First-principles data

Within r²SCAN, BaRh2Sn in No. 166 (+0.75% uniaxial strain parallel to [0001]) is found to have a DOS within ~0.2 eV of E_F of 0.677 states/eV per atom, an average electron speed at the Fermi level of 4.469 10⁵ m/s, a strain energy of 0.336 meV atom⁻¹ and a uniaxial stress (tension positive) of 0.620 GPa.